First-principles data

crystal & case & method & ¹¹⁵In nuclear quadrupole coupling constant [MHz] & spin density integrated over the atom's Voronoi cell [electrons] \\
\hline
c-In2O3 & chromium-on-indium substitution (Cr_In), charge +2, spin 1/2, on the In site with 6 O at a mean 2.19 Å, about C2 symmetry, nucleus: In with 6 O at 2.16 to 2.33 Å, 3.73 Å from the atom with the most spin, mean of 2 alike & r2SCAN on HSE06 geometries & 171 & 0.001 \\